First-principles data

According to r2SCAN+rVV10, the etch step *Zn + *SH + HF(g) + H2O(g) → *Zn-F + H2O(g) + H2S(g) (HF turning SH into H2S, with H2O as the proton's relay) on sphalerite-structure ZnS(110), one H2S for every top Zn, with one third split into SH plus H (1.22 nm² supercell) (remark: the reference surface relaxed to a lower form) has a r(Zn-F) at the TS, bond formed of 2.16 Å, a r(O-H) at the TS, bond formed of 1.06 Å, a r(S-H) at the TS, bond formed of 1.44 Å, an interatomic F-H distance in the activated complex (bond cleaved by the reaction) of 1.33 Å, an interatomic O-H distance in the activated complex (bond cleaved by the reaction) of 1.52 Å and an interatomic S-Zn distance in the activated complex (bond cleaved by the reaction) of 2.40 Å.